| Compound | Symmetry | System | Functional | Remark | Result |
|---|---|---|---|---|---|
| Zn2Ni(013) slab | Pnma, orthorhombic | - | RPBE | on (013), nearest to Ni and Zn | E_a(CO2(g) dissociative adsorption, RPBE) 1.1 eV; RPBE transition-state energy for CO2 dissociation 1.10 eV; E_ads(dissociated CO2, adjacent fragments, RPBE) 0.22 eV |
| Pt5TiSi(001) slab | P4/mmm, tetragonal | - | RPBE | on (001), nearest to Pt and Si | E_a(CO2(g) dissociative adsorption, RPBE) 0.66 eV; RPBE transition-state energy for CO2 dissociation 0.66 eV |
| Pd6Ac2Si(011) slab | Pmmn, orthorhombic | - | RPBE | on (011), C next to Pd, O to Ac and Pd | E_a(CO2(g) dissociative adsorption, RPBE) 1.02 eV; RPBE energy barrier for CO2 dissociation from the molecularly adsorbed state 1.58 eV; RPBE transition-state energy for CO2 dissociation 1.02 eV; E_ads(dissociated CO2, adjacent fragments, RPBE) 0.06 eV |
| YPt2Cu6Au4 | Immm | (001) surface | RPBE | on the YPt2Au2 side of (001), nearest to Pt | E_a(CO2(g) dissociative adsorption, RPBE) 0.71 eV; RPBE energy barrier for CO2 dissociation from the molecularly adsorbed state 1.40 eV; RPBE transition-state energy for CO2 dissociation 0.71 eV; E_ads(dissociated CO2, adjacent fragments, RPBE) 0.13 eV |